compound	space group	system	theory	remark	result
TaWS4	Cm	+3.6% uniaxial strain along [100], other dimensions held	DFT (PBE)	doubtful: the average over energy may be far from the value at the Fermi level itself, and can even change the other way	mean density of states in a window of roughly ±0.4 eV centred on E$_{F}$ 0.317 states/eV per atom
VPtSe2Te2	#6	-	DFT (PBE)	doubtful: it includes the strain energy of another functional's geometry	formation enthalpy -0.35 eV/atom
Ni$_{2}$Pt$_{3}$Mn$_{5}$	#123	-	AM05	-	mean density of states in a window of roughly ±0.2 eV centred on E$_{F}$ 0.654 states/eV per atom; spin polarisation in the vicinity of the Fermi level -30.78 %; maximum spin magnetic moment on a single atom 3.716 μB
AlSc$_{2}$YN$_{4}$	#139	-3.6% uniaxial strain along [001]	DFT (PBE)	-	mean lateral strain ε$_{lat}$ 1.134 %
LuCsC$_{2}$O$_{6}$	#15	+2% uniaxial strain along [100]	r2SCAN meta-GGA	-	electron effective mass 1.05 mₑ
InBNSb	#156	-0.75% biaxial strain in the (11-20) plane	DFT (PBEsol)	-	lattice parameter a 3.582 angstrom; unit-cell edge length c 6.066 angstrom; theoretical density 6.401 g cm⁻³; mean nearest-neighbour (NN) spacing 1.888 angstrom; shortest Sb–X distance (X in the first shell) 2.287 angstrom; maximum first-shell Sb–neighbour separation r$_{max}$ 2.290 angstrom
GaScP$_{2}$O$_{8}$	#81	-	DFT (PBE)	-	electron effective mass 0.70 mₑ
Mg4Se3S	Pm-3m	+3.6% shear strain between [001] and [110]	DFT (PBEsol)	-	calculated smallest direct gap 1.781 eV
ZnSnO$_{2}$	#115	-	DFT-LDA	-	formation enthalpy -1.19 eV/atom
CuTe$_{2}$Cl	-	nanosheet, +2.4% biaxial strain in its plane	HSE06+D3(BJ)	-	calculated smallest direct gap 2.156 eV
RuFe2Pd	P4/mmm	at 8 GPa	r2SCAN meta-GGA	doubtful	mean density of states in a window of roughly ±0.4 eV centred on E$_{F}$ 0.709 states/eV per atom; maximum spin magnetic moment on a single atom 3.359 μB
Ge$_{3}$Si$_{7}$	#160	-	GFN1-xTB (tight binding)	-	bulk modulus K 81 GPa